First-principles data

[PET-OMat-S (machine-learned potential)] LaPdSi2 (Cmcm): Debye temperature from elastic wave velocities = 344.5 K
[Stillinger-Weber (force field)] Zn5HgSe4Te2 (P31m, #157): Debye temperature from elastic wave velocities = 252.6 K
[MACE-MPA-0 (machine-learned potential)] AlB2-type YB2 (P6/mmm), Lu substituting for Y, 1 in 8: ΔE_sub = -0.33 eV
[PET-OMat-S+D3(BJ) (machine-learned potential)] HgZn4Se2S2Te (Pm): volume = 23.4 Å^3/atom
[DFT (PBEsol)] MoCuAl4 (P4/mmm, #123), Mn-on-Cu substitution, 1 in 4: density of states N(E) averaged over approximately E_F ± 0.4 eV = 0.598 states/eV per atom, spin polarisation in the vicinity of the Fermi level = -12.01 %, net spin magnetisation per cell = 3.105 Bohr magnetons, max. atomic spin moment m_s = 2.226 Bohr magnetons
[DFT (PBEsol)] Fe2CoNi2(10-11) surface (R-3m, #166), 8.6 Å film: surface energy per unit area = 2.77 J/m²
[TM] Tl2ZrBr6(001) surface (C2/m, #12), 12.2 Å film: E_vac − E_VBM = 6.63 eV
[SG4] Ti2NiAs(010) surface (P21/m, #11), 7.1 Å film: density of states N(E) averaged over approximately E_F ± 0.2 eV = 1.120 states/eV per atom
[DFT (PBEsol)] TiSnS3Se (Imm2, #44), As-on-Se substitution, 1 in 6: density of states N(E) averaged over approximately E_F ± 0.4 eV = 0.258 states/eV per atom
[DFT (PBEsol)] ZrTiS2Se2, two-dimensional structure: unit-cell parameter a = 3.546 Å, average nearest-neighbor distance = 2.482 Å, thickness d from the bottommost to the topmost atom = 3.058 Å, average distance d_avg from Ti to the 6 nearest atoms = 2.493 Å, average distance d_avg from Zr to the 6 nearest atoms = 2.593 Å
[HSE06 hybrid DFT] cubic antiperovskite Ca3SnO, C-on-O substitution, 1 in 8 (remark: doubtful: the moment doesn't fit the electron count, so bands are partly filled on this k-mesh): calculated widest band gap in the vicinity of the Fermi level = 0.260 eV, calculated gap between the highest occupied and lowest unoccupied levels = 0.000 eV, net spin magnetisation per cell = 1.25 Bohr magnetons, max. atomic spin moment m_s = 0.309 Bohr magnetons
[optPBE-vdW] Co2Ni2Cu (P-3m1, #164): total magnetic moment per atom = 0.83 Bohr magnetons per atom